ZrPd4Zn5 [P4/mmm], (110) surface, 4.3 Å film by HSE06 hybrid DFT => work function 4.4 eV
cubic LaCu<sub>5</sub> [F-43m], neutral vacancy on the copper sublattice (VCu) (16-fold site), 24-atom cell by r2SCAN meta-GGA => density of electronic states g(E) within roughly 0.4 eV on either side of the Fermi level 0.459 states/eV per atom
orthorhombic Pd<sub>4</sub>Ni<sub>2</sub>Ge<sub>2</sub>Si [Amm2] by DFT (PBEsol) => lowest optical-branch frequency at the BZ center (negative for an imaginary mode) 85.09 cm^-1
ScIn2N3 [P-3m1], (10-10) surface, 8.5 Å film by DFT (PBEsol) => surface energy γ 2.6 J/m2